First-principles data

When a neutral native La interstitial (La_{i}) in La2Au3Al4Si2 [Cmmm] (33-atom supercell, referenced to the pure elements) is calculated with OFR2 (remark: doubtful: it includes the strain energy of another functional's geometry), the defect formation energy is 2.05 eV.
We ran PET-OMAD-S (machine-learned potential) on a neutral Se vacancy defect (Vac_{Se}) in YScSe2 [P-3m1] (36-atom supercell, referenced to the pure elements) and found that its defect formation energy is 4.41 eV.
When a neutral native Sn interstitial (Sn_{i}) in PdNi2Sn4 [R-3m] (28-atom supercell, referenced to the pure elements) is calculated with BEEF-vdW (remark: doubtful: it includes the strain energy of another functional's geometry), the defect formation energy is 2.28 eV.
When a neutral As-on-Si antisite (As_{Si}) in Nb5SiAs2 [C2/c] (32-atom supercell, referenced to the pure elements) is calculated with PET-MAD-S 1.6 (machine-learned potential), the defect formation energy is 0.76 eV.
When a neutral Cd vacancy defect (Vac_{Cd}) (site 1 of 2) in PbCdSnTe3 [P1] (36-atom supercell, referenced to the pure elements) is calculated with MACE-MPA-0 (machine-learned potential), the defect formation energy is 0.80 eV.
We ran DFT (LDA) on a neutral Te vacancy defect (Vac_{Te}) (site 3 of 9) in InSb5Te9 [P3m1] (45-atom supercell, referenced to the pure elements) (remark: doubtful: it includes the strain energy of another functional's geometry) and found that its defect formation energy is 1.97 eV.
When a neutral H interstitial defect (H_{i}) in Mn2CuGe [P4/mmm] (32-atom supercell, referenced to the pure elements) is calculated with PET-OMat-S (machine-learned potential), the defect formation energy is -0.15 eV.
When a neutral Fe-on-Ni antisite (Fe_{Ni}) (site 4 of 4) in MnFePd2Ni4 [Pmm2] (32-atom supercell, referenced to the pure elements) is calculated with MACE-MPA-0 (machine-learned potential), the defect formation energy is 0.26 eV.
When a neutral Zr vacancy defect (Vac_{Zr}) (6-fold site) in Zr3Ge2 [P4/mbm] (30-atom supercell, Zr-rich conditions) is calculated with hybrid DFT (HSE06) (remark: doubtful: it includes the strain energy of another functional's geometry), the defect formation energy is 4.00 eV.
When a neutral In vacancy (site 1 of 2) in In4Al3As7 [Imm2] (28-atom cell, from the pure elements) is calculated with SCAN (remark: doubtful: it includes the strain energy of another functional's geometry), the defect formation energy is 3.81 eV.
We ran vdW-DF-cx on a neutral Ag vacancy defect (Vac_{Ag}) in YAgS2 [C2/m] (32-atom supercell, referenced to the pure elements) (remark: doubtful: it includes the strain energy of another functional's geometry) and found that its defect formation energy is 1.00 eV.
When a neutral Sn vacancy defect (Vac_{Sn}) (site 5 of 5) in Sn5Ge3Si4 [P3m1] (36-atom supercell, referenced to the pure elements) is calculated with PET-MAD-S 1.6 (machine-learned potential) (remark: doubtful: a label or description may not fit the structure that was computed), the defect formation energy is 0.18 eV.
When a neutral Ta vacancy defect (Vac_{Ta}) (next to 2 Au and 12 Ta) in Ta3Au2 [I4/mmm] (25-atom supercell, Ta-rich conditions) is calculated with DFT (PBEsol), the defect formation energy is 3.26 eV.
When a neutral Sc vacancy defect (Vac_{Sc}) in Sc2FeAl4Si2 [I4/mmm] (36-atom supercell, referenced to the pure elements) is calculated with DFT (r2SCAN), the defect formation energy is 3.41 eV.
We ran DFT (PBEsol) on a neutral As vacancy defect (Vac_{As}) (site 4 of 7) in In3Al4As7 [Cm] (42-atom supercell, referenced to the pure elements) and found that its defect formation energy is 3.36 eV.
We ran r2SCAN+rVV10 on a neutral O interstitial defect (O_{i}) in ScZr2InN [P4/mmm] (30-atom supercell, referenced to the pure elements) and found that its defect formation energy is -4.26 eV.